orthorhombic MgO5V2 [Cmcm], gap: own, wavelength: 589, thickness: 500
functional: r2SCAN+U with independent particles and r2SCAN+U's gap, at 589 nm
refractive index at 589 nm, if that lies below the direct gap: 2.14
birefringence at 589 nm, if that lies below the direct gap: 0.245

YMoO3 [Pnma], gap: HSE06, wavelength: 589, thickness: 500
functional: r2SCAN+U with independent particles and HSE06's gap, at 589 nm
refractive index at 589 nm, if that lies below the direct gap: 2.35
birefringence at 589 nm, if that lies below the direct gap: 0.105

LiZnP [F-43m], gap: HSE06, wavelength: 589, thickness: 500
functional: r2SCAN with independent particles and HSE06's gap, at 589 nm
refractive index at 589 nm, if that lies below the direct gap: 3.18
birefringence at 589 nm, if that lies below the direct gap: 0.000

Ba3SiO5 [I4/mcm], gap: HSE06, wavelength: 589, thickness: 500
functional: r2SCAN with independent particles and HSE06's gap, at 589 nm
refractive index at 589 nm, if that lies below the direct gap: 1.87
birefringence at 589 nm, if that lies below the direct gap: 0.009

tetragonal O4PY, gap: HSE06, wavelength: 589, thickness: 500
functional: r2SCAN with independent particles and HSE06's gap, at 589 nm
refractive index at 589 nm, if that lies below the direct gap: 1.74
birefringence at 589 nm, if that lies below the direct gap: 0.076

monoclinic C14H12O3N4 [P21], gap: HSE06, wavelength: 589, thickness: 500
functional: r2SCAN+D4 with independent particles and HSE06's gap, at 589 nm
refractive index at 589 nm, if that lies below the direct gap: 2.11
birefringence at 589 nm, if that lies below the direct gap: 0.844